{"compound": "Mg2Zn3Al", "space_group": "R-3m", "method": "r2SCAN", "resistivity from phonons at 300 K (in the basal plane) [μΩ cm]": 10.86, "resistivity from phonons at 300 K (along c) [μΩ cm]": 10.54, "electron-phonon coupling constant λ": 0.457, "electrons' mean free path at 300 K [nm]": 10.40}
{"compound": "V₂Ta₃", "space_group": "R3̄m", "system": "keeping the V₂Mo₃ lattice", "method": "PBEsol", "resistivity from phonons at 300 K (in the basal plane) [μΩ cm]": 21.91, "resistivity from phonons at 300 K (along c) [μΩ cm]": 18.57, "electron-phonon coupling constant λ": 0.837, "electrons' mean free path at 300 K [nm]": 3.085}
{"compound": "PtAg", "space_group": "P-3m1", "method": "PBEsol", "resistivity from phonons at 300 K (in the basal plane) [μΩ cm]": 6.465, "resistivity from phonons at 300 K (along c) [μΩ cm]": 7.737, "electron-phonon coupling constant λ": 0.268, "electrons' mean free path at 300 K [nm]": 14.95}
{"compound": "V₄GePN₂", "space_group": "P6̄m2", "method": "r2SCAN", "resistivity from phonons at 300 K (in the basal plane) [μΩ cm]": 38.99, "resistivity from phonons at 300 K (along c) [μΩ cm]": 65.44, "electron-phonon coupling constant λ": 0.756, "electrons' mean free path at 300 K [nm]": 2.439}
{"compound": "V₆CN₂", "space_group": "P312", "system": "keeping the Ta₆CN₂ lattice", "method": "PBEsol", "resistivity from phonons at 300 K (in the basal plane) [μΩ cm]": 135.9, "resistivity from phonons at 300 K (along c) [μΩ cm]": 65.54, "electron-phonon coupling constant λ": 0.607, "electrons' mean free path at 300 K [nm]": 1.753}
{"compound": "Zr₂CN", "space_group": "P3m1", "system": "keeping the Ti₂CN lattice", "method": "PBEsol", "resistivity from phonons at 300 K (in the basal plane) [μΩ cm]": 7.642, "resistivity from phonons at 300 K (along c) [μΩ cm]": 9.796, "electron-phonon coupling constant λ": 0.417, "electrons' mean free path at 300 K [nm]": 13.84}
{"compound": "HfTiWPd", "space_group": "P4mm", "system": "keeping the HfTiNbPd lattice", "method": "r2SCAN", "resistivity from phonons at 300 K (in the basal plane) [μΩ cm]": 17.37, "resistivity from phonons at 300 K (along c) [μΩ cm]": 31.66, "electron-phonon coupling constant λ": 0.406, "electrons' mean free path at 300 K [nm]": 6.859}
{"compound": "RhPd₂In₃", "space_group": "P4/mmm", "method": "r2SCAN", "resistivity from phonons at 300 K (in the basal plane) [μΩ cm]": 15.04, "resistivity from phonons at 300 K (along c) [μΩ cm]": 13.95, "electron-phonon coupling constant λ": 0.584, "electrons' mean free path at 300 K [nm]": 10.72}
{"compound": "MoNi₂Al", "space_group": "P4/mmm", "method": "r2SCAN", "resistivity from phonons at 300 K (in the basal plane) [μΩ cm]": 18.63, "resistivity from phonons at 300 K (along c) [μΩ cm]": 28.82, "electron-phonon coupling constant λ": 0.558, "electrons' mean free path at 300 K [nm]": 4.435}
{"compound": "Lu₂SnN", "space_group": "R3̄m", "method": "r2SCAN", "resistivity from phonons at 300 K (in the basal plane) [μΩ cm]": 16.71, "resistivity from phonons at 300 K (along c) [μΩ cm]": 65.06, "electron-phonon coupling constant λ": 0.284, "electrons' mean free path at 300 K [nm]": 10.21}
{"compound": "Hf2TaW2N5", "space_group": "P3m1", "method": "r2SCAN", "resistivity from phonons at 300 K (in the basal plane) [μΩ cm]": 35.59, "resistivity from phonons at 300 K (along c) [μΩ cm]": 318.1, "electron-phonon coupling constant λ": 0.354, "electrons' mean free path at 300 K [nm]": 5.383}
{"compound": "SrCu₂Sn", "space_group": "R3̄m", "method": "r2SCAN", "resistivity from phonons at 300 K (in the basal plane) [μΩ cm]": 14.72, "resistivity from phonons at 300 K (along c) [μΩ cm]": 56.46, "electron-phonon coupling constant λ": 0.369, "electrons' mean free path at 300 K [nm]": 10.48}
{"compound": "Ti2IrNiCu2Al2", "space_group": "P-4m2", "method": "r2SCAN", "resistivity from phonons at 300 K (in the basal plane) [μΩ cm]": 63.30, "resistivity from phonons at 300 K (along c) [μΩ cm]": 51.40, "electron-phonon coupling constant λ": 0.536, "electrons' mean free path at 300 K [nm]": 2.662}
{"compound": "Sr₂PdCuAs₂", "space_group": "P6̄m2", "method": "PBEsol", "remark": "doubtful", "resistivity from phonons at 300 K (in the basal plane) [μΩ cm]": 17.60, "electron-phonon coupling constant λ": 0.270, "electrons' mean free path at 300 K [nm]": 10.83}
{"compound": "Ti₂NiAu", "space_group": "P4mm", "method": "r2SCAN", "resistivity from phonons at 300 K (in the basal plane) [μΩ cm]": 20.80, "resistivity from phonons at 300 K (along c) [μΩ cm]": 37.44, "electron-phonon coupling constant λ": 0.303, "electrons' mean free path at 300 K [nm]": 5.818}
{"compound": "ordered Cu₃Sn₀.₅Ge₀.₅", "space_group": "P6̄m2", "method": "r2SCAN", "resistivity from phonons at 300 K (in the basal plane) [μΩ cm]": 8.951, "resistivity from phonons at 300 K (along c) [μΩ cm]": 7.225, "electron-phonon coupling constant λ": 0.323, "electrons' mean free path at 300 K [nm]": 12.46}
{"compound": "Ta₃TiW₄", "space_group": "P4/mmm", "method": "r2SCAN", "resistivity from phonons at 300 K (in the basal plane) [μΩ cm]": 12.55, "resistivity from phonons at 300 K (along c) [μΩ cm]": 17.71, "electron-phonon coupling constant λ": 0.685, "electrons' mean free path at 300 K [nm]": 5.278}
{"compound": "SrNiGe2", "space_group": "R-3m", "method": "r2SCAN", "resistivity from phonons at 300 K (in the basal plane) [μΩ cm]": 14.94, "resistivity from phonons at 300 K (along c) [μΩ cm]": 31.80, "electron-phonon coupling constant λ": 0.322, "electrons' mean free path at 300 K [nm]": 9.935}
{"compound": "MoVB₄", "space_group": "P6/mmm", "method": "r2SCAN", "resistivity from phonons at 300 K (in the basal plane) [μΩ cm]": 28.70, "resistivity from phonons at 300 K (along c) [μΩ cm]": 23.89, "electron-phonon coupling constant λ": 1.167, "electrons' mean free path at 300 K [nm]": 2.825}
{"compound": "HfZrCSe", "space_group": "R3m", "method": "PBEsol", "remark": "doubtful", "resistivity from phonons at 300 K (in the basal plane) [μΩ cm]": 26.34, "resistivity from phonons at 300 K (along c) [μΩ cm]": 48.66, "electron-phonon coupling constant λ": 0.098, "electrons' mean free path at 300 K [nm]": 25.65}
{"compound": "Ti₂Mo₂N₃", "space_group": "I4/mmm", "method": "r2SCAN", "resistivity from phonons at 300 K (in the basal plane) [μΩ cm]": 26.47, "resistivity from phonons at 300 K (along c) [μΩ cm]": 20.97, "electron-phonon coupling constant λ": 0.665, "electrons' mean free path at 300 K [nm]": 4.326}
{"compound": "Ti2Ge", "space_group": "I4/mcm", "method": "r2SCAN", "resistivity from phonons at 300 K (in the basal plane) [μΩ cm]": 40.44, "resistivity from phonons at 300 K (along c) [μΩ cm]": 17.67, "electron-phonon coupling constant λ": 0.300, "electrons' mean free path at 300 K [nm]": 7.157}
{"compound": "ScV2B6", "space_group": "P6/mmm", "method": "r2SCAN", "resistivity from phonons at 300 K (in the basal plane) [μΩ cm]": 11.19, "resistivity from phonons at 300 K (along c) [μΩ cm]": 11.07, "electron-phonon coupling constant λ": 0.240, "electrons' mean free path at 300 K [nm]": 11.20}
{"compound": "Co₂ZnGe₂", "space_group": "P3̄m1", "method": "r2SCAN", "resistivity from phonons at 300 K (in the basal plane) [μΩ cm]": 13.55, "resistivity from phonons at 300 K (along c) [μΩ cm]": 25.50, "electron-phonon coupling constant λ": 0.297, "electrons' mean free path at 300 K [nm]": 7.744}
{"compound": "NbGa3", "space_group": "I4/mmm", "system": "+0.8% uniaxial strain along [001]", "method": "r2SCAN", "remark": "doubtful", "resistivity from phonons at 300 K (in the basal plane) [μΩ cm]": 25.12, "resistivity from phonons at 300 K (along c) [μΩ cm]": 25.80, "electron-phonon coupling constant λ": 0.113, "electrons' mean free path at 300 K [nm]": 27.92}
{"compound": "ordered BaGa₀.₅Al₀.₅", "space_group": "R3m", "method": "PBEsol", "remark": "doubtful", "resistivity from phonons at 300 K (in the basal plane) [μΩ cm]": 83.08, "resistivity from phonons at 300 K (along c) [μΩ cm]": 72.59, "electron-phonon coupling constant λ": 0.194, "electrons' mean free path at 300 K [nm]": 8.484}
{"compound": "AuCd5", "space_group": "P-62m", "system": "on the lattice of AuAg5", "method": "PBEsol", "resistivity from phonons at 300 K (in the basal plane) [μΩ cm]": 4.499, "resistivity from phonons at 300 K (along c) [μΩ cm]": 2.998, "electron-phonon coupling constant λ": 0.174, "electrons' mean free path at 300 K [nm]": 32.81}
{"compound": "NbW₅V₂", "space_group": "I4/mmm", "method": "r2SCAN", "resistivity from phonons at 300 K (in the basal plane) [μΩ cm]": 4.595, "resistivity from phonons at 300 K (along c) [μΩ cm]": 4.633, "electron-phonon coupling constant λ": 0.213, "electrons' mean free path at 300 K [nm]": 18.92}
{"compound": "Mg₃Y", "space_group": "I4/mmm", "method": "PBEsol", "resistivity from phonons at 300 K (in the basal plane) [μΩ cm]": 33.41, "resistivity from phonons at 300 K (along c) [μΩ cm]": 23.20, "electron-phonon coupling constant λ": 0.334, "electrons' mean free path at 300 K [nm]": 7.140}
{"compound": "hexagonal YPdAl", "space_group": "P6̄2m", "method": "PBEsol", "resistivity from phonons at 300 K (in the basal plane) [μΩ cm]": 65.19, "resistivity from phonons at 300 K (along c) [μΩ cm]": 21.26, "electron-phonon coupling constant λ": 0.499, "electrons' mean free path at 300 K [nm]": 3.780}
{"compound": "V₂Al₃", "space_group": "P4/m", "method": "r2SCAN", "resistivity from phonons at 300 K (in the basal plane) [μΩ cm]": 41.36, "resistivity from phonons at 300 K (along c) [μΩ cm]": 29.38, "electron-phonon coupling constant λ": 0.439, "electrons' mean free path at 300 K [nm]": 4.243}
{"compound": "Ti₂N", "space_group": "P3̄m1", "system": "keeping the Hf₂N lattice", "method": "PBEsol", "remark": "doubtful: a control may not isolate what it is meant to, or may not be quite as described", "resistivity from phonons at 300 K (in the basal plane) [μΩ cm]": 98.75, "resistivity from phonons at 300 K (along c) [μΩ cm]": 55.56}